First-principles data

formula & space group & case & method & result \\
\hline
PtEuGe & P213, #198 & - & hybrid DFT (HSE06) & electronic density of states near the Fermi level (within about 0.4 eV) 0.233 states/eV per atom; spin polarisation near the Fermi level 13.39 %; maximum local spin moment 6.946 μ_B \\
monoclinic Nb6C5 & C2/m, #12 & lead atom occupying a niobium lattice site (site 2 of 2), 1-in-18 replacement & HSE12s & electronic density of states near the Fermi level (within about 0.4 eV) 0.295 states/eV per atom \\